Pb<sub>2</sub>TiNbO<sub>6</sub> (P4/mmm), -1% (001) biaxial strain by PBEsol -> density of states within about 0.2 eV of the Fermi energy 0.236 states/eV per atom, total energy per atom referenced to zero strain 3.033 meV/atom, average in-plane stress (σ<sub>xx</sub> + σ<sub>yy</sub>)/2 (tensile > 0) -3.951 GPa